Simulation summary

ScRhZn3Cd (space group R3m) by HSE06 (remark: doubtful: the cell and its end members may not have kept one structure) => mixing enthalpy with respect to F4̄3m ScRhZn₄ and F4̄3m ScRhCd₄ 35.46 meV per atom